First-principles data

| compound | space group | system | method | remark | result |
|---|---|---|---|---|---|
| reaction Ta(N(CH3)2)* → Ta(CH3NCH2)* + H* on N-terminated ε-TaN(10-11) | - | - | r2SCAN+rVV10//rev-vdW-DF2 | the same calculation in rev-vdW-DF2 missed its lab check; the barrier may be too low, as DFT didn't follow the whole path | intrinsic activation energy of the surface step, from the adsorbed reactant 0.51 eV |
| aqueous cleavage of the Si-C bond of Si(CH2SiH3)(OH)2-CH2SiH3 (a cluster model of SiC or SiCO) by water (helped by H2PO4⁻) | - | 3 further explicit waters, etchant at 1 mol/L, dissociative path | ωB97M-V/SMD//B3LYP-D4 | this method missed its lab check | Gibbs energy change ΔG for forming the prereaction complex from the separated reactants at 25 °C 12.5 kJ/mol; Gibbs energy of the first transition state relative to the separated reactants (Si-C breaks and 2 H transfers, 25 °C) 156.8 kJ/mol; G(intermediate) − G(separated reactants) at 25 °C (bond cleaved, no new bond in its place) 111.0 kJ/mol; ΔG(separated reactants → product complex) at 25 °C -74.7 kJ/mol |
| amorphous In-Ga-Zn oxide (In:Ga:Zn = 4:1:1) | - | O atom (bonded to 3 In; 2.99 Å from the defect) at an O vacancy (charge 0; the missing O was bonded to 3 In and 1 Zn; nearest metals In at 1.9 Å, In at 2.0 Å, In at 2.4 Å, Zn at 2.7 Å and Ga at 3.6 Å) | DFT (r2SCAN) | not checked against measurements; a learned potential made the glass; it may ionize in a larger cell; with the core hole its sign may differ | initial-state O 1s binding energy relative to the average for oxygen in the defect-free film -0.59 eV; initial-state oxygen 1s core-electron binding energy minus that of the same atom without the defect 0.08 eV |
| titanium-doped R3m InGaZnO4 with a dopant concentration of 1.4×10²¹ cm⁻³ (11.1% of the gallium sites) | - | crystal with Ga and Zn in separate layers, periodic array of neutral dopants, at the undoped r2SCAN lattice, no spin-orbit coupling | LAK on r2SCAN geometries | the same calculation in HSE06 missed its lab check | free-carrier optical mass for light polarised along c (rigid-band host, equal electron concentration) 0.518 mₑ; optical mass tensor component normal to c for undoped host bands rigidly filled to the same electron density 0.444 mₑ |
| surface vacancy on fcc Ir(311) | - | ideal cut | PBEsol + transition-state theory with r2SCAN vibrations | the same calculation in r2SCAN missed its lab check on pure metals' adatoms | log10 of the defect diffusion coefficient along [0-11] in cm²/s at 300 °C -19.0; lg(δD) for surface mass transport along [0-11], δD in cm³/s, T = 100 °C -45.0; lg(δD) for surface mass transport along [0-11], δD in cm³/s, T = 300 °C -32.6; lg(δD) for surface mass transport along [0-11], δD in cm³/s, T = 400 °C -29.1 |
| amorphous In-Ga-Zn-O (In:Ga:Zn = 1:3:2) | - | Ga atom (neighbours O at 1.80, 1.87 and 1.90 Å; nearest metal Zn at 2.79 Å; 1.58 Å from the defect) at an O vacancy (charge +1; the missing O was bonded to 1 Ga and 3 Zn; nearest metals Zn at 1.4 Å, Ga at 1.6 Å, Ga at 3.2 Å, Zn at 3.2 Å and Ga at 3.6 Å) | LAK on r2SCAN geometries | not checked against measurements; a learned potential made the glass; the isotropic part lacks core polarization; this form is never the stable one in HSE06 | A_iso(⁶⁹Ga) 931 MHz; smallest-magnitude principal component of the ⁶⁹Ga HFC tensor 868 MHz; principal value of A(⁶⁹Ga) with the second-largest magnitude 872 MHz; ⁶⁹Ga hyperfine tensor eigenvalue of greatest magnitude 1054 MHz |
| amorphous In-Ga-Zn-O (In:Ga:Zn = 5:1:3) | - | O atom (bonded to 4 In; 3.72 Å from the defect) at an O vacancy (charge +2; the missing O was bonded to 1 Ga and 2 Zn; nearest metals Zn at 2.4 Å, Zn at 2.5 Å, Ga at 2.7 Å, In at 2.9 Å and Ga at 3.4 Å) | LAK on r2SCAN geometries | such values missed their lab check; a learned potential made the glass | nuclear quadrupole coupling constant C_Q of ¹⁷O -1.59 MHz |
| reaction Rh(MeCp)(chd)* → Rh(MeCp)* + chd* on Rh(111) | - | chd: 1,3-cyclohexadiene | RPBE//rev-vdW-DF2 | this method puts whole depositions too far uphill | reaction energy with each species adsorbed separately -1.67 eV |
| monoclinic ZrO2 | P21/c | Ir on Zr's site, in its lowest form at each charge | DD-r2SCAN | the spin is unsure; the supercell may bias an open shell's anisotropy; not checked against measurements | strain derivative of the defect formation energy, dE_f/dε, for biaxial tension in the (001) plane, q = +1, EF at the VBM 160 meV/%; dE_f/dε (uniaxial stress ∥ [100], tensile ε > 0, q = +1, EF = E_VBM) 41 meV/% |
| m-hafnium(IV) oxide | - | Au interstitial (Au_i), net spin 1 μB at charge +2 and 0 μB at charge +1 | DFT (r2SCAN) | one charge is never the lowest (negative U); one vibration describes it poorly; such values missed their lab check | dimensionless Huang–Rhys coupling constant S for the defect relaxing in charge state +2 from its charge +1 geometry 110; effective phonon energy at charge +2, +2/+1 configuration coordinate 12 meV; dimensionless Huang–Rhys coupling constant S for the defect relaxing in charge state +1 from its charge +2 geometry 120; effective phonon energy at charge +1, +2/+1 configuration coordinate 12 meV; FWHM at 0 K of the luminescence from electron capture by a centre of charge +2 0.38 eV |
| tungsten silicide | - | (3 2 -1)-oriented surface, C11b structure, unreconstructed, vicinal to (110), third lowest-energy edge termination in PBEsol at midway chemical potentials, whose least coordinated atom is W with 5 neighbours, with 1 fewer Si atom per period than the crystal and its terraces would have | DFT-PBEsol | not checked against measurements | surface energy (chemical potentials midway between the pure elements' limits) 3.17 J/m2 |
| gas-phase reaction WF6 + cyclo[OSiH2OSiH2OSiH2OSiH2] → W(OSiH2OSiH2OSiH2OSiH2F)F5 | - | second reactant: a molecular model of a siloxane ring of four Si; surface modeled: silica | transition-state theory with Eckart tunneling on ωB97M-V//ωB97X-D3(BJ) | not checked against measurements; part of the path wasn't followed, so the barrier may be higher | base-10 logarithm of the limiting high-pressure rate constant k∞ in cm³ molecule⁻¹ s⁻¹ at 100 °C -26.3; base-10 logarithm of the limiting high-pressure rate constant k∞ in cm³ molecule⁻¹ s⁻¹ at 200 °C -24.0; base-10 logarithm of the limiting high-pressure rate constant k∞ in cm³ molecule⁻¹ s⁻¹ at 300 °C -22.5; base-10 logarithm of the limiting high-pressure rate constant k∞ in cm³ molecule⁻¹ s⁻¹ at 400 °C -21.5 |
| InGaZnO4 (amorphous, low density, 4.75 g/cm³) | - | O atom (bonded to 2 In and 1 Ga; 3.99 Å from the defect) at an O vacancy holding one H (charge +1; as H on metal; the missing O was bonded to 1 Ga and 2 Zn; nearest metals Ga at 1.8 Å, Zn at 2.1 Å, Zn at 2.8 Å, In at 3.1 Å and Ga at 3.7 Å) | DFT (r2SCAN) | not checked against measurements; a learned potential made the glass; without the cell's charged background, about 0.2 eV higher per unit of positive charge; with the core hole its sign may differ | initial-state O 1s binding energy relative to the average for oxygen in the defect-free film -0.03 eV; initial-state oxygen 1s core-electron binding energy minus that of the same atom without the defect 0.05 eV |
| O-vacancy defect in amorphous Ga2O3 | - | 180-atom sample no. 5 | HSE06 (relaxed in HSE06) + transition-state theory with r2SCAN prefactors | a learned potential made the glass; not checked against measurements | diffusion activation energy of the defect (charge state +2, 100–400 °C) 2.05 eV; lg(D0 / cm² s⁻¹), charge state +2, Arrhenius fit over 100–400 °C -0.2 |
| excess Rh atom in non-crystalline TaN | - | relaxed from the largest voids, mean over sites | DFT (r2SCAN) | this method missed its lab check; a learned potential made the glass; single hops understate the barrier to diffusion | migration barrier of the lowest-energy single hop, relative to its starting site 2.10 eV; solution energy at the saddle point of the lowest-barrier hop, relative to bulk Rh 2.48 eV |
| a-Si3N4 slab terminated by NH2 (4.3 nm⁻²) and NH (4.3 nm⁻²) | - | reaction N-H* + HfCl4 → N-HfCl3* + HCl at a full inhibitor layer of pivalic acid (bound by tBuCOOH + NH2* → C5H9O2* + NH3; 3.4 per nm²), 1.16 nm² cell, gas at 10 Pa | transition-state theory on optB88-vdW//r2SCAN+rVV10 | not checked against measurements; from a constrained structure, not a true saddle; its edge-sharing tetrahedra may be unusually reactive; one patch of a glass that a learned potential made; the slab has a lower form; with estimated vibrations | Arrhenius activation energy of the reaction from the adsorbed state at 250 °C 3.68 eV; common logarithm of the forward reaction rate coefficient (per second, from the adsorbed state) at 250 °C -24.7; decadic logarithm of the reaction probability per incident molecule at 250 °C -37.4 |
| initially bare Cu(111), then modified (added Cl: 1.5 per nm²) | - | recoil ejection of CuCl from the surface, kick along the outward normal to the group CuCl as a whole with ligands that it shared with its neighbours, which has 9 Cu-Cu and 2 Cl-Cu bonds to the surface and whose Cu lies 1.84 Å below the highest atom, 0.66 nm² cell at 0 K, one trajectory after a recoil of 4.85 eV | r2SCAN molecular dynamics | - | restoring force on CuCl at 16.97 fs 1.61 eV/Å; restoring force on CuCl at 35.24 fs 1.67 eV/Å; restoring force on CuCl at 57.7 fs 1.54 eV/Å; restoring force on CuCl at 81.33 fs 1.43 eV/Å; restoring force on CuCl at 110.09 fs 1.15 eV/Å; restoring force on CuCl at 150.28 fs 0.81 eV/Å |
| fluorinated α-Al2O3(0001), θ(F) = 15.3 nm⁻² | - | reaction Al(Me2amd)* + F* + H(Me2amd)(g) → Al(Me2amd)2* + HF(g) (Me2amd = N,N'-dimethylacetamidinate) at a top Al atom (originally bonded to 3 O and 3 F), 1.37 nm² cell | ωB97M-V//r2SCAN+rVV10 | not checked against measurements | reaction energy of ligand uptake 0.47 eV |
| aqueous speciation reaction [TaO(OH)3(H2O)2] + NH3 = [TaO(NH3)(OH)3(H2O)] + H2O | - | - | r2SCAN-D4/SMD//B3LYP-D4 with no outer waters | not checked against measurements, and ωB97M-V/SMD's mean absolute error on binding constants is 8.1 log units | common logarithm of the reaction equilibrium constant at 25 °C 3.7 |
| aqueous cleavage of the Ti-N bond of Ti(NH2)3-NHTi(NH2)3 (a cluster model of a nitrogen-rich nitride of Ti) by H3PO4 | - | 3 further explicit waters, etchant at 1 mol/L, a path on which the metal first binds the new group | ωB97M-V/SMD//B3LYP-D4 | this method missed its lab check; no saddle was found, so a constrained structure stands in for it; includes the metal's uptake of water; the metal may hold too few waters; forms with a further bridge, which can be much lower, were left out | electronic energy of the titanium–nitrogen bond cleavage transition state (TS2) referenced to the infinitely separated reactants -509.1 kJ/mol |
| clean TiN(100) | - | reaction [C4H9S]* + MoF6 → F* + [C4H9S]MoF5 at a full inhibitor layer of butanethiol (bound by BuSH → C4H9S* + ½ H2; 5.6 per nm²), less one molecule per cell,, 1.78 nm² cell | rev-vdW-DF2//r2SCAN+rVV10 | not checked against measurements; from a constrained structure, not a true saddle; the products lie above the transition state; the reference layer relaxed to a lower form; the top may be a constrained point on the way into the layer | ΔETS (vs. separated reactants) -0.72 eV |
| tetragonal (P42/nmc) ZrO2 with Ce on 6.25% of the cation sites | - | clamped to the polar phase's (001) plane at 0% biaxial strain, in its own lowest orientation, one quasi-random Zr30Ce2O64 cell | r2SCAN+rVV10 | this method missed its lab check | tr(ε^S)/3 (static, relative) 51.3; zero-frequency out-of-plane permittivity, strain-clamped, with in-plane fourfold axis 67.3; smallest principal component of the clamped static dielectric tensor 19.0; second-largest principal static permittivity at constant strain 67.3; largest eigenvalue of the static dielectric tensor at fixed strain 67.7 |
| NH3 adlayer on the Si-terminated C49-TiSi2(021) surface (a < c < b) | - | 1.36 nm² cell | rev-vdW-DF2 | at best metastable in rev-vdW-DF2 | Φ(θ = 5.2 nm⁻²) 2.33 eV; mean Bader charge per adsorbate at 5.2 per nm² -0.09 e |
| Cr–Br pair (neutral atoms, isolated) | - | lowest electronic state found, head-on collision, by centre-of-mass energy | scalar-relativistic MP2 | not checked against measurements | minimum internuclear distance at a collision energy of 1 eV 1.746 Å; minimum internuclear distance at a collision energy of 3 eV 1.673 Å; minimum internuclear distance at a collision energy of 10 eV 1.516 Å; minimum internuclear distance at a collision energy of 30 eV 1.299 Å; minimum internuclear distance at a collision energy of 300 eV 0.795 Å; minimum internuclear distance at a collision energy of 1000 eV 0.555 Å |